Task: estimate the BLYP result for SrAg2Ga (space group R-3m, No. 166) (uniaxially strained by +1.6% along [1-100], zero transverse strain).
Answer: electronic DOS in a window of about ±0.2 eV centered on the Fermi energy 0.514 states/eV per atom and mean carrier speed at the Fermi energy 6.553 10⁵ m/s

Q: What does LDA give for VW (space group Cmmm)?
A: The electronic DOS in a window of about ±0.2 eV centered on the Fermi energy is 0.847 states/eV per atom, the mean carrier speed at the Fermi energy is 5.385 10⁵ m/s, the isotropically averaged Drude plasma energy is 7.599 eV and the product of resistivity and electron mean free path, averaged over directions is 5.839 10⁻¹⁶ Ω m².

Task: estimate the HSE result for ordered Sc0.75Al0.25N (space group Pm-3m, No. 221) (-0.75% uniaxial deformation along [001]).
Answer: computed min. direct gap 1.417 eV, strain energy per atom 0.717 meV per atom and uniaxial normal stress (compression negative) -2.814 GPa

Q: What does r²SCAN give for SrInAlTe2Se2 (space group Pnc2)?
A: The ρ_calc is 4.695 g/cc, the average nearest-neighbor distance is 2.640 Å, the length of lattice vector a is 6.795 Å, the length of lattice vector b is 8.204 Å, the lattice constant c is 8.155 Å and the average distance from Te to its 2 nearest neighbors is 2.717 Å.

Q: What does PET-OMat-S+D3(BJ) (machine-learned potential) give for ordered AgGa0.5Al0.5O2 (space group I-4, No. 82) (remark: without LO-TO splitting)?
A: The top zone-centre optical mode is 757 cm-1.

Task: estimate the r²SCAN result for CrCuTe4 (space group P2/m, No. 10) (biaxial ε∥ = +1.5%, (100) plane).
Answer: length of lattice vector a 5.597 Å, length of lattice vector b 4.028 Å, lattice constant c 7.346 Å, ρ_calc 6.276 g/cc, average nearest-neighbor distance 2.670 Å and smallest first-neighbour distance of copper 2.582 Å

Task: estimate the GGA-PBEsol result for Li2MgZnH6 (space group R3) (remark: doubtful: the cell and its end members may not have kept one structure).
Answer: E_mix (ref. LiMgH3 and LiZnH3, both R3c) 11.42 meV per atom

Experimentally, TiO2 (P42/mnm) has a band gap of 3.0 eV (rutile, bulk).
Task: estimate the r²SCAN+D3(BJ) result for rutile (TiO2).
Answer: computed bandgap 2.23 eV